Simulation summary

Compound; Space group; System; Theory; Result
GaSbSe2Te; -; two-dimensional crystal, +3% biaxial strain in its plane; GGA-PBE; "average distance from each atom to its closest neighbor 2.791 Å; out-of-plane distance between the outermost atoms 6.587 Å; shortest Sb nearest-neighbour distance 2.814 Å; longest Sb bond length in the first coordination shell 3.142 Å"
TaVO5; Pmc21, #26; on the lattice of TaNbO5; GGA-PBEsol; "average distance from each atom to its closest neighbor 1.782 Å; average distance from the V site to its 5 nearest neighbors 1.836 Å"
TiGeSi; Fdd2; +3.6% shear strain between [100] and [001]; LDA; "average distance from each atom to its closest neighbor 2.543 Å; shortest Ge nearest-neighbour distance 2.542 Å; longest Ge bond length in the first coordination shell 2.830 Å"
Ti4S7Se; P3m1; on the lattice of Sn4S7Se; r²SCAN+D3(BJ); "average distance from each atom to its closest neighbor 2.495 Å; average distance from the Ti site to its 6 nearest neighbors 2.501 Å"